DFT results

## Mn2CoB2 (space group No. 127)
r²SCAN results
reflectance at 450 nm: 49 %
reflectance at 550 nm: 52 %
reflectance at 633 nm: 53 %
reflectance at 650 nm: 54 %

## Zr3Sn (space group Pmmn)
r²SCAN results
reflectance at 450 nm: 51 %
reflectance at 550 nm: 54 %
reflectance at 633 nm: 54 %
reflectance at 650 nm: 54 %

## Pt3Bi2Sb (space group No. 63)
r²SCAN results
reflectance at 450 nm: 58 %
reflectance at 550 nm: 68 %
reflectance at 633 nm: 73 %
reflectance at 650 nm: 74 %

## LaY3Cu2 (space group No. 123)
r²SCAN results
reflectance at 450 nm: 52 %
reflectance at 550 nm: 60 %
reflectance at 633 nm: 61 %
reflectance at 650 nm: 63 %

## Mg2Ag7Sn2Sb (space group Cmmm)
r²SCAN results
reflectance at 450 nm: 61 %
reflectance at 550 nm: 63 %
reflectance at 633 nm: 66 %
reflectance at 650 nm: 66 %

## SrCuSi2 (space group No. 11)
r²SCAN results
reflectance at 450 nm: 46 %
reflectance at 550 nm: 44 %
reflectance at 633 nm: 45 %
reflectance at 650 nm: 45 %

## BaMgAl (space group No. 62)
r²SCAN results
reflectance at 450 nm: 58 %
reflectance at 550 nm: 53 %
reflectance at 633 nm: 54 %
reflectance at 650 nm: 56 %

## Li2NiP2 (space group P4/mbm)
r²SCAN results
reflectance at 450 nm: 37 %
reflectance at 550 nm: 29 %
reflectance at 633 nm: 26 %
reflectance at 650 nm: 26 %

## Mg6NiIn2 (space group No. 189)
r²SCAN results
reflectance at 450 nm: 78 %
reflectance at 550 nm: 75 %
reflectance at 633 nm: 74 %
reflectance at 650 nm: 74 %

## CaReN2 (space group No. 123)
r²SCAN results
reflectance at 450 nm: 55 %
reflectance at 550 nm: 54 %
reflectance at 633 nm: 48 %
reflectance at 650 nm: 48 %

## ScNbNi6 (space group No. 25)
r²SCAN results
reflectance at 450 nm: 56 %
reflectance at 550 nm: 58 %
reflectance at 633 nm: 60 %
reflectance at 650 nm: 60 %

## Gd2Tl (space group No. 194)
r²SCAN results
reflectance at 450 nm: 41 %
reflectance at 550 nm: 47 %
reflectance at 633 nm: 51 %
reflectance at 650 nm: 51 %